Formula	Space group	Theory	Computed band gap [eV]
BeZnTe2	P-4m2	HSE06	2.56
tetragonal Cd2SeTe	P-4m2	B1WC	1.25